We ran r2SCAN meta-GGA on tetragonal Co2NI in P-4m2 and found that its density of states within about 0.2 eV of the Fermi energy is 0.964 states/eV per atom and its ⟨v_F⟩ is 2.060 10⁵ m/s.

We ran PBE+D3(BJ) on hexagonal SbNbTe4 in P-6m2 (+2.4% uniaxial strain along [1-100], other dimensions held) and found that its density of states within about 0.2 eV of the Fermi energy is 0.880 states/eV per atom, its total energy per atom referenced to zero strain is 2.307 meV atom⁻¹ and its longitudinal stress in uniaxial tension (+) or compression (−) is 1.137 GPa.

When YAl2Si2 in P-3m1 is calculated with LAK, the density of states within about 0.2 eV of the Fermi energy is 0.304 states/eV per atom.

We ran DFT (PBEsol) on orthorhombic Pd5AgSn2 in Amm2 (at 5 GPa) and found that its density of states within about 0.2 eV of the Fermi energy is 0.361 states/eV per atom.